Formula	System	Functional	Remark	Mean bond length in cation layer 1 (counted from the surface, mean of both faces) [Å]	Mean bond length in cation layer 2 (counted from the surface, mean of both faces) [Å]
a free-standing (011) film of 3 cation layers cut from antipolar orthorhombic (Pbca) Hf0.5Zr0.5O2	indexed on a 10.0 × 5.2 × 5.1 Å cell, Hf and Zr in alternate planes, bare	r²SCAN+rVV10	not checked against measurements; the film left that phase as it relaxed, and what it became depends on the search	2.079	2.085